DFT results

Q: What does MS2 give for HfTi$_{2}$Os$_{3}$Al$_{6}$ in Imm2 (remark: doubtful: it includes the strain energy of another functional's geometry)?
A: The energy of formation is -0.46 eV per atom.

Q: What does r2SCAN+rVV10 give for Ni$_{2}$PdO$_{4}$ in Cmmm (remark: not the ground state)?
A: The energy of formation is -0.87 eV per atom.